Within r2SCAN on r2SCAN+rVV10 geometries, an O atom (in C3H9O4Si; bonded to C and Si; accepting an H bond from O) of the adsorbed product of the step O-SiHMe(OEt)* + O3 → O-SiMe(OEt)(OOOH)* (earlier: SiHMe(OEt)2 binds at O-H and loses OEt as EtOH) on α-cristobalite SiO2(101) with 4.9 single silanols per nm² (coverage 0.61 per nm²) (remark: the product may have lower forms) is found to have a Q$_{Bader}$ of O (ground state) of -1.38 e, a QTAIM charge of O in the presence of the core hole, including the hole's charge of -0.79 e and a gain in QTAIM electron population of the adsorbate due to the core hole (exaggerates the charge transfer) of 0.11. Within r2SCAN on r2SCAN+rVV10 geometries, an O atom (in C5HF6O2; bonded to C, and to Hf of the surface) of reacted hexafluoroacetylacetone (enol) (split into C5HF6O2 (on Hf) and H (on O)) on amine-functionalized monoclinic HfO$_{2}$(001) bearing 3.8 bridging NH$_{2}$ and 3.8 bridging OH groups per square nanometer (surface coverage 0.95 nm⁻²) (remark: the surface is metastable, as it has a lower form; other products may be lower) is found to have a Q$_{Bader}$ of O (ground state) of -1.23 e, a QTAIM charge of O in the presence of the core hole, including the hole's charge of -0.73 e and a gain in QTAIM electron population of the adsorbate due to the core hole (exaggerates the charge transfer) of 0.12. A surface O atom (bonded to 3 Zr, and to Ti of the adsorbate; 1.0 Å below the adsorbate-free surface's top heavy atom) beside the adsorbed product of the step O-H* + Ti(NMe2)4 → O-Ti(NMe2)3* + HNMe2 on hydroxylated monoclinic ZrO2(-111), with 4.5 bridging OH per nm² (coverage 0.75 per nm²) was studied in r2SCAN on r2SCAN+rVV10 geometries (remark: the product may have lower forms), where its Q$_{Bader}$ of O (ground state) equals -1.34 e and its QTAIM charge of O in the presence of the core hole, including the hole's charge equals -0.84 e. A surface O atom (bonded to Al, and to Hf of the adsorbate; level with the adsorbate-free surface's top heavy atom) beside reacted Hf(NEt2)4 (turned into C16H41HfN4 (with H from the slab, on O)) on am-Al$_{2}$O$_{3}$ with a surface OH concentration of 7.2 per nm² (surface coverage 0.45 nm⁻²) was studied in r2SCAN on r2SCAN+rVV10 geometries (remark: one small patch, and a learned potential made the glass; the surface is metastable, as it has a lower form; other products may be lower), where its Q$_{Bader}$ of O (ground state) equals -1.43 e and its QTAIM charge of O in the presence of the core hole, including the hole's charge equals -0.82 e. Cu incorporated on the La sublattice (CuLa) in A-lanthana (charge -2, atom: O with 1 Cu at 1.85 Å and 3 La at 2.39 to 2.46 Å, 1.8 Å from the defect) was studied in r2SCAN, where its QTAIM atomic charge of O in the ground state equals -1.31 e and its Δq$_{Bader}$(O) relative to the pristine bulk equals 0.06 e. The Al–Ga complex (AlHf–GaHf) in HZO in Pc, monoclinic (polar orthorhombic phase, alternating Hf/Zr (001) layers, charge state -2) was studied in r2SCAN, where its atoms-in-molecules (AIM) charge of one oxygen atom 3.8 Å from the defect's center equals -1.31 e, its atoms-in-molecules (AIM) charge of one hafnium atom 4.3 Å from the defect's center equals 2.65 e and its atoms-in-molecules (AIM) charge of one zirconium atom 5.3 Å from the defect's center equals 2.66 e.